Simulation summary

1. zinc-blende SiGe [F-43m], Au on Si's site, an ordered alloy, charge 0, spin 1/2, about Cs symmetry, nucleus: Si with 4 Ge at 2.38 to 2.41 Å, 2.38 Å from the atom with the most spin, mean of 2 alike: r²SCAN on HSE06 geometries (remark: not the lowest state that a search found; the ground state is unsure; sensitive to the k-mesh; the isotropic part lacks core polarization) isotropic part of the ²⁹Si hyperfine tensor -16.1 MHz, ²⁹Si anisotropic hyperfine parameter b (with A∥ = a + 2b) -4.07 MHz
2. Sn-doped Si₃Ge (P-4m2, 0.521% of Si sites substituted, 1.9×10²⁰ cm⁻³), long-range-ordered alloy, q = 0 dopant with periodic images, nearest neighbors 2 Si and 2 Ge, r2SCAN lattice of the undoped host, site point group mm2, no SOC: TASK on r²SCAN geometries (remark: not checked against measurements; another form is close in energy, and other methods may prefer it) energy of the conduction-band valley at fractional position 0.33 along the Γ→Z line relative to the conduction-band minimum, undoped host 0.254 eV, variation with doping of Ec − E_CBM for the valley at 0.33 of the way from Γ to Z 0.000 eV
3. Y interstitial in a-Ta₃N₅, defect charge +3, EF at mid-gap, mean over cells (lowest-energy site in each): HSE06 on r²SCAN geometries (remark: not checked against measurements; a learned potential made the glass) solution energy (atomic Y reference) -10.51 eV
4. gaseous InCl(NH3), name: amminechloroindium: binary-encounter-Bethe (BEB) theory on G0W0 levels//ωB97X-D3(BJ) (remark: this method missed its lab check) total electron ionization (EI) cross-section maximum 11.9 Å²
5. fluorinated wurtzite-phase ZnO(101̄0) carrying 11.9 F/nm², C atom (bonded to 3 H and Si; one of 2 alike) of intact adsorbed SiMe2(NMe2)2, surface coverage 0.75 nm⁻²: HSE06 ΔSCF on r²SCAN+rVV10 geometries (remark: not checked against measurements; the surface is metastable, as it has a lower form; a bond of the surface opens) ΔEb(C 1s) vs. C bound to 3 H and one Si in gaseous (CH3)2Si[N(CH3)2]2 1.49 eV
6. ordered AlSb₀.₇₅As₀.₂₅ [P4̄3m], S at the Sb position (S_Sb), alloy with ordered site occupancies: r²SCAN+rVV10 Q_Bader(S), q = +1 -1.66 e
7. 2H-tungsten diselenide, vacancy on the W sublattice (V_W), total magnetization (μB): 2 for q = 0, 3 for q = -1, metastable minimum for q = 0: DD-r²SCAN + one-dimensional multiphonon theory with HSE06 coupling (remark: the spin is unsure; the carrier changes its orbital on the way; from an extrapolated curve; other routes probably dominate; such values missed their lab check badly, and real capture can be far faster) direct multiphonon hole capture cross-section at 300 K, charge state -1 7.2e-21 cm²
8. wurtzite gallium nitride [P6₃mc], Be at the Ga position next to a vacancy on the Ga sublattice (Be_Ga–V_Ga), charge -1, spin 3/2, about C1 symmetry, nucleus: Ga with 4 N at 1.93 to 1.95 Å, 3.93 Å from the atom with the most spin: PBEsol on HSE06 geometries Voronoi spin population of the atom 0.001 electrons
9. interstitial H atom near the interface of a SiO₂ layer on Si(111), on the a-SiO₂ side, 5.2 Å from interface 1, bonds to H: 1 at charge +1, 1 at charge -1: TASK (remark: one site in one model; its rebonding leaves an atom further out short of a bond; the defect moves or rebonds away from this site; the same calculation in HSE06 missed its lab check) effective correlation energy U for defect charge q = 0 0.82 eV
10. the reaction N2* → 2 N* on Ru(10-15) precovered with 8.9 NH per nm², 1.35 nm² cell: rev-vdW-DF2 (remark: this method missed its lab check on clean surfaces' barriers; the layer rearranges into a higher form than its reference, and a lower one may exist; the barrier may be too high, as the path starts above the reactants' lowest state) reverse activation barrier from the separately adsorbed products 1.09 eV
11. 3C-gallium phosphide, Mg at the Ga position next to a vacancy on the P sublattice (Mg_Ga–V_P), charge -3, spin 1/2, about Cs symmetry, nucleus: P with 4 Ga at 2.35 to 2.45 Å, 2.45 Å from the atom with the most spin, mean of 2 alike: DD-PBE0 on HSE06 geometries (remark: the isotropic part lacks core polarization) ³¹P Fermi contact hyperfine constant 30.7 MHz, ³¹P anisotropic hyperfine coupling constant b (A∥ = a + 2b) 4.10 MHz
12. intergranular diffusion of Ru along the Σ5 (001) twist grain boundary of fcc Rh: PBEsol (remark: the same calculation in r2SCAN missed its lab check) Ru–V pair migration energy along [310] (Rh sites) 1.03 eV, Ru–V pair migration energy along [1̄30] (Rh sites) 0.78 eV
13. a-In-Ga-O (cation ratio In:Ga = 1:5), O atom (bonded to 3 Ga; 3.03 Å from the defect) at an O vacancy with one H 2.2 Å away (charge -1; as H on metal; the missing O was bonded to 3 Ga; the metals nearest to the vacant site are Ga at 1.5 Å, Ga at 1.6 Å, Ga at 2.2 Å, In at 3.2 Å and Ga at 3.4 Å): r2SCAN (remark: such values missed their lab check; a learned potential made the glass; metals trap two of the electrons, and in HSE06 such forms are almost never as stable as charge +1) oxygen-17 quadrupolar coupling C_Q 4.82 MHz, asymmetry ηQ of the quadrupole coupling tensor 0.30
14. monoclinic hafnia, In at the Hf position next to Zr at the Hf position (In_Hf–Zr_Hf), charge state -1: r2SCAN (remark: such values missed their lab check) initial-state O 1s BE shift vs. pristine bulk (one atom, 0.7 Å from defect center) -0.37 eV, initial-state ΔEB(O 1s), defective minus perfect crystal, for a single atom 2.4 Å from the defect centre (lower signed value of 2 site types there) -0.45 eV, O 1s BE(defective) − BE(pristine), initial state only, single atom, higher-valued of 2 kinds of site at 2.4 Å from the defect centre -0.17 eV, initial-state O 1s BE shift vs. pristine bulk (one atom, 2.5 Å from defect center) -0.38 eV, initial-state chemical shift of the O 1s binding energy with respect to the defect-free host, averaged over 2 atoms located 2.9 Å from the center of the defect -0.16 eV, initial-state ΔEB(O 1s), defective minus perfect crystal, for a single atom 3.0 Å from the defect centre (lower signed value of 2 site types there) -0.49 eV
15. h-boron nitride [P6₃/mmc], C at the N position (C_N), M_tot = 0 μ_B at q = +1, M_tot = 1 μ_B at q = 0: r2SCAN (remark: one charge would lose its carrier to a band; such values missed their lab check) Franck–Condon energy EFC in final charge state +1, from the ground-state geometry of initial charge state 0 0.16 eV, electron–phonon coupling strength (Huang–Rhys factor) in charge state +1, from the geometry of charge state 0 1.6, effective phonon energy ħΩ in charge state +1, along the +1/0 configuration coordinate 44 meV, Franck–Condon energy EFC in final charge state 0, from the ground-state geometry of initial charge state +1 0.17 eV, electron–phonon coupling strength (Huang–Rhys factor) in charge state 0, from the geometry of charge state +1 1.7, effective phonon energy ħΩ in charge state 0, along the +1/0 configuration coordinate 47 meV
16. a-In–Ga–Zn–O with cation ratio In:Ga:Zn = 2:3:1, O atom (bonded to 2 In, 1 Ga and 1 Zn; 3.56 Å from the defect) at interstitial H (charge +1; as a hydroxyl; nearest metals Ga at 2.4 Å, Ga at 2.5 Å, Ga at 2.6 Å, In at 2.8 Å and Zn at 2.8 Å): LAK on r²SCAN geometries (remark: such values missed their lab check; a learned potential made the glass) oxygen-17 quadrupolar coupling C_Q -1.80 MHz
17. polar Pca2₁ phase of Hf₀.₅Zr₀.₅O₂ with 12.5 cat.% La and 6.25 cat.% Mo, 0 GPa, Hf₁₃Zr₁₃La₄Mo₂O₆₄ quasirandom supercell, single configuration, single domain, 1-axis on the long axis, 3-axis on the polarization vector as defined from cubic fluorite: PBEsol (remark: not checked against measurements) e33 -1.71 C/m2, e31 -1.99 C/m2, e32 -1.25 C/m2, e15 -0.17 C/m2, e24 0.72 C/m2
18. P42/nmc-phase HfO₂ whose cation sites are 12.5% Y and whose O sites are 3.12% vacant, the vacancies compensating the dopant, film constrained in plane to the (111) net of the polar phase, biaxially strained by -2%, own lowest-energy orientation, alloy modeled by one Hf₂₈Y₄O₆₂ SQS: r²SCAN+rVV10 (remark: the tetragonal cell is distorted, and is tetragonal only on average) effective coordination number of yttrium 7.7, average bond length lav of Y 2.321 Å, effective coordination number of hafnium 6.8, average bond length lav of Hf 2.133 Å, effective coordination number of oxygen 3.5, average bond length lav of O 2.151 Å
19. gas-phase dissociative electron attachment e⁻ + In(NH2)(NHtBu)2 → In(NHtBu)2 + NH2⁻: PBE0-D3(BJ)//ωB97X-D3(BJ) (remark: not checked against measurements) 0 K thermochemical threshold energy 2.33 eV
20. amorphous hydrogenated silicon carbide (a-SiC:H) containing 42 at.% hydrogen (Si₄₀C₄₄H₆₀ model), reaction Si-Si + H2S → Si-SH + H-Si of one molecule with one Si-Si bond, at a 2.47 Å bond chosen as representative, where the Si under attack is bound to 3 C and 1 Si and the departing Si to 3 C and 1 Si, the latter's back bonds at 101°, 110° and 119° to the bond: r²SCAN+rVV10 (remark: this method missed its lab check on reaction energies; the glass is a bond-switching model) energy of the product minus that of the free molecule plus the empty glass 0.44 eV
21. cubic diamond (carbon), Be on a lattice site next to N on a lattice site (Be_C–N_C), energetically preferred configuration in each charge state: HSE06 change in defect formation energy at -1.5% volumetric strain under hydrostatic deformation, charge state 0 140 meV, change in defect formation energy at +1.5% volumetric strain under hydrostatic deformation, charge state 0 -141 meV, E_f(ε) − E_f(0) for charge state q = 0, biaxial strain ε = -2% in the (001) plane, most favorable orientation 191 meV, E_f(ε) − E_f(0) for charge state q = 0, biaxial strain ε = +2% in the (001) plane, most favorable orientation -440 meV, ΔE_form (-1% strain, uniaxial stress ∥ [110], q = 0, most stable orientation) 22 meV, ΔE_form (+1% strain, uniaxial stress ∥ [110], q = 0, most stable orientation) -118 meV
22. PtAl₂ (platinum dialuminide) [Fm3̄m], vacancy-assisted Sc migration, on the Al sublattice, in a pair with one Al vacancy: r2SCAN Bader charge of Sc in the lowest-energy configuration 1.64 e, μ(Sc) in the lowest-energy state 0 Bohr magnetons, defect relaxation volume in the ground state 2.1 Å^3, closest Sc-Pt contact in the lowest-energy structure 2.60 Å, closest Sc-Al contact in the lowest-energy structure 3.03 Å
23. hydroxylated anatase TiO₂(001) at a terminal OH coverage of 4.7 nm⁻², F atom (bonded to Si; one of 2 alike) of intact adsorbed SiF4, surface coverage 0.78 nm⁻²: PBEsol ΔSCF on r²SCAN+rVV10 geometries (remark: not checked against measurements; the real surface's full reconstruction is left out) F 1s BE shift (reference: F attached to Si in SiF₄ vapor) -2.52 eV
24. bare Si(100)-p(2×2) surface with asymmetric dimers, one impact of a neutral 25 eV Ar atom, incidence at 75° to the normal, projectile path 0.90 Å from Si at the surface top and 1.96 Å from Si 0.7 Å under the surface top, 0 K slab, depths from the highest atom of the host, negative above it: r²SCAN molecular dynamics (remark: one trajectory, not a mean) ΔE_pot(t = 1.2 fs) 0.00 eV, ΔE_pot(t = 7.1 fs) 0.07 eV, ΔE_pot(t = 13 fs) 0.25 eV, ΔE_pot(t = 19 fs) 0.50 eV, ΔE_pot(t = 25 fs) 0.58 eV, ΔE_pot(t = 31 fs) 0.41 eV
25. TiF₄ on aluminum-terminated γ-TiAl(110) with a pre-existing fluorine coverage of 17.5 atoms per nm², lateral cell area: 1.37 nm²: optB88-vdW//rev-vdW-DF2 (remark: the same calculation in rev-vdW-DF2 missed its lab check on clean surfaces; the surface itself rearranges; the layer rearranges into a lower form than its reference; an adsorbed state may be short-lived; the layer has a lower arrangement that the search missed; the search may have missed a lower arrangement of the layer; may include a further rebuilding of the surface) E_ads (negative if bound) -0.45 eV
26. NbN (niobium nitride) [P6̄m2], Na in an interstitial position (Naᵢ): r2SCAN (remark: a structure wasn't relaxed in its final electronic state) partial charge on sodium from Bader analysis 0.68 e, magnetic moment on the Na atom 0 Bohr magnetons, relaxation volume ΔV_rel 14.0 Å^3, shortest Na-N interatomic distance 1.91 Å, shortest Na-Nb interatomic distance 2.35 Å
27. an O vacancy with added 2 H near the interface of Hf0.5Zr0.5O2/SiO2 on Si(001), 0.1 Å into the amorphous Hf0.5Zr0.5O2 from interface 2, the first interface of SiO2 with Hf0.5Zr0.5O2: HSE06 (remark: one site in one model; the defect moves or rebonds away from this site; includes a wider rearrangement of the stack; a lower state of another sort isn't counted; a lower structure may be missing; not checked against measurements) passivation energy relative to H₂ molecules (negative if exothermic) with the Fermi level at Si midgap -0.64 eV
28. bare Co(0001), ordered monolayer of the carboxylic acid C19H38O2 (R-COOH → RCOO* + ½ H2, R = octadecyl), 3.81 molecules per nm², 1 per cell: rev-vdW-DF2 (remark: this kind of calculation missed its lab check; such tilts were far too large) off-normal tilt of the molecular chains 47 °
29. vacant O site near the boundary between non-crystalline La₂O₃ and non-crystalline SiO₂, a-SiO₂ side, 3.3 Å from interface 2, site with 2 Si nearest neighbors, Fermi level at the valence band maximum of a-La₂O₃, O₂ molecule reference: r2SCAN (remark: one site in one model; not checked against measurements) defect formation energy in charge state +1 5.20 eV, defect formation energy in charge state 0 5.22 eV
30. bilayer of PtSSe (Se-Pt-S from the bottom) on PtSSe (S-Pt-Se from the bottom) in AbC AcB stacking, stacking written from the bottom layer up, anion sites capitalized: rev-vdW-DF2 (remark: not checked against measurements) Ev vs. top-surface vacuum level -6.138 eV, CBM vs. vacuum (top surface) -5.212 eV
31. bare Ir(111), band of the antisymmetric Ir-O stretch of O bonded to three Ir (2 modes per cell) at the reacting site after the step RuO4 → RuO3* + O*, 1.0 nm² cell: rev-vdW-DF2 (remark: not checked against measurements; the product may have lower forms) IIR per cell (E ⊥ surface) 0.0 km/mol
32. reaction 6 [AlH(CH3)2]2(g) + 1/2 [ScCl3]2(g) → Al3Sc(s) + 6 Al(CH3)3(g) + 3 Al(CH3)2Cl(g) + 6 H2(g): CCSD(T) with measured sublimation enthalpies and rev-vdW-DF2's formation energy of the solid change in enthalpy on reaction, ΔH, at 298 K 3.62 eV